Simulation summary

We ran r2SCAN on substitutional Cd (Cd$_{\mathrm{W}}$) (14-fold site) in cubic W in Pm$\bar{3}$n (1 in 32) and found that its density of electronic states g(E) within roughly 0.4 eV on either side of the Fermi level is 0.424 states/eV per atom. We ran r²SCAN+D3(BJ)-ATM on hexagonal scandium vanadium boride (ScV$_{3}$B$_{8}$) in P6/mmm and found that its density of electronic states g(E) within roughly 0.4 eV on either side of the Fermi level is 0.292 states/eV per atom. When monoclinic Ba$_{3}$Sr$_{3}$Ir$_{3}$Al$_{2}$Ga in Cm is calculated with HSE06, the density of electronic states g(E) within roughly 0.4 eV on either side of the Fermi level is 0.655 states/eV per atom and the mixing energy relative to BaSrIrGa and BaSrIrAl in the R3m structure is -2.383 meV per atom. We ran r2SCAN on a Pb atom occupying a Sb lattice site (Pb$_{\mathrm{Sb}}$) in tetragonal scandium titanium bismuth antimonide (Sc$_{2}$Ti$_{2}$BiSb) in I4mm (1 in 5) and found that its density of electronic states g(E) within roughly 0.4 eV on either side of the Fermi level is 1.086 states/eV per atom. We ran LDA on an Au atom occupying a Zn lattice site (Au$_{\mathrm{Zn}}$) (6-fold site) in rhombohedral copper zinc oxide (Cu$_{2}$ZnO$_{4}$) in R3m (1 in 4) and found that its density of electronic states g(E) within roughly 0.4 eV on either side of the Fermi level is 0.856 states/eV per atom. We ran BEEF-vdW on a neutral Ti vacancy in Ti2TaNbC4 in R-3m (32-atom cell) and found that its density of electronic states g(E) within roughly 0.4 eV on either side of the Fermi level is 0.267 states/eV per atom. When a neutral Ge vacancy (V$_{\mathrm{Ge}}$) in orthorhombic lanthanum cobalt germanide (La$_{5}$Co$_{2}$Ge) in Fmmm (32-atom cell) is calculated with HSE06, the density of electronic states g(E) within roughly 0.4 eV on either side of the Fermi level is 0.740 states/eV per atom. When an O atom occupying a C lattice site (O$_{\mathrm{C}}$) in hexagonal Si$_{5}$C in P$\bar{6}$m2 (16.7% O) is calculated with GFN1-xTB (tight binding), the density of electronic states g(E) within roughly 0.4 eV on either side of the Fermi level is 0.191 states/eV per atom. When orthorhombic yttrium platinum silicide (YPt$_{2}$Si) in Pnma is calculated with BLYP, the density of electronic states g(E) within roughly 0.4 eV on either side of the Fermi level is 0.372 states/eV per atom. We ran vdW-DF-C09 on a neutral Ga-on-Au antisite in SrAu2ZnGa in I-4m2 (25-atom cell) and found that its density of electronic states g(E) within roughly 0.4 eV on either side of the Fermi level is 0.440 states/eV per atom. We ran PBEsol on an Au atom occupying a Ge lattice site (Au$_{\mathrm{Ge}}$) in hexagonal titanium germanide (Ti$_{5}$Ge$_{3}$) in P6$_{3}$/mcm (1 in 12) and found that its density of electronic states g(E) within roughly 0.4 eV on either side of the Fermi level is 0.780 states/eV per atom. When orthorhombic MnAl$_{6}$ is calculated with LDA, the density of electronic states g(E) within roughly 0.4 eV on either side of the Fermi level is 0.335 states/eV per atom. We ran r²SCAN+SOC on a P atom occupying a Te lattice site (P$_{\mathrm{Te}}$) in tetragonal vanadium telluride (V$_{2}$Te) in P4/nmm (1 in 8) and found that its density of electronic states g(E) within roughly 0.4 eV on either side of the Fermi level is 0.776 states/eV per atom. We ran r²SCAN+D3(BJ)-ATM+SOC on a La atom occupying an Y lattice site (La$_{\mathrm{Y}}$) (next to 6 Zn) in hexagonal intermetallic YZnSn in P6$_{3}$/mmc (1 in 12) and found that its density of electronic states g(E) within roughly 0.4 eV on either side of the Fermi level is 0.176 states/eV per atom. We ran HSE12 on Fe substituting for W (next to 4 V and 4 W) in NbVW2 in F-43m (6.25% Fe) and found that its density of electronic states g(E) within roughly 0.4 eV on either side of the Fermi level is 0.594 states/eV per atom. We ran r²SCAN-L on a neutral Se vacancy (V$_{\mathrm{Se}}$) (site 5 of 8) in triclinic niobium tungsten molybdenum selenide (Nb$_{2}$WMoSe$_{8}$) in P1 (24-atom cell) (remark: doubtful: the cells may differ in a second way, such as a distortion that only some of them made, so their differences needn't come from the stated change) and found that its density of electronic states g(E) within roughly 0.4 eV on either side of the Fermi level is 0.372 states/eV per atom. When monoclinic silver oxide (AgO) in C2/c is calculated with r2SCAN, the density of electronic states g(E) within roughly 0.4 eV on either side of the Fermi level is 0.194 states/eV per atom. We ran LDA on cubic intermetallic Sm$_{3}$YRh$_{4}$ in Im$\bar{3}$m and found that its density of electronic states g(E) within roughly 0.4 eV on either side of the Fermi level is 3.399 states/eV per atom, its spin polarisation near the Fermi level is 85.08 % and its largest on-site spin moment is 5.425 μ_B. When a neutral O vacancy in CeO in Fm-3m (32-atom cell) is calculated with PBEsol, the density of electronic states g(E) within roughly 0.4 eV on either side of the Fermi level is 2.665 states/eV per atom. We ran HSE12s on La2CuO4 in Cmce and found that its density of electronic states g(E) within roughly 0.4 eV on either side of the Fermi level is 0.108 states/eV per atom. We ran WC on a Zn atom occupying a Ni lattice site (Zn$_{\mathrm{Ni}}$) (next to 8 Ni and 4 V) in tetragonal intermetallic V$_{4}$Ni$_{5}$ in I4/mmm (1 in 15) and found that its density of electronic states g(E) within roughly 0.4 eV on either side of the Fermi level is 1.145 states/eV per atom. We ran HSEsol on a Cu atom occupying a Ru lattice site (Cu$_{\mathrm{Ru}}$) in tetragonal magnesium lanthanum ruthenium germanide (MgLaRu$_{2}$Ge$_{2}$) in P4mm (1 in 8) and found that its density of electronic states g(E) within roughly 0.4 eV on either side of the Fermi level is 0.400 states/eV per atom. We ran HSE06 on Li substituting for Ga (12-fold site) in ZrIrGa5 in P4/mmm (1 in 20) and found that its density of electronic states g(E) within roughly 0.4 eV on either side of the Fermi level is 0.285 states/eV per atom. We ran r2SCAN on a neutral O vacancy (V$_{\mathrm{O}}$) (next to 2 Fe) in trigonal tantalum iron lead oxide (TaFe$_{2}$Pb$_{3}$O$_{9}$) in P$\bar{3}$m1 (30-atom cell) and found that its density of electronic states g(E) within roughly 0.4 eV on either side of the Fermi level is 0.058 states/eV per atom, its spin polarisation near the Fermi level is -38.03 %, its total magnetization of the cell is 20 μ_B and its largest on-site spin moment is 4.055 μ_B.